Simulation summary

Compound, Symmetry, Theory, Mean Bader charge (Rb) [e], Mean Bader charge (Mn) [e], Mean Bader charge (Cl) [e]
rubidium tetrachloromanganate(II) (Rb2MnCl4), "I4/mmm, tetragonal", r2SCAN+U+rVV10, 0.87, 1.46, -0.80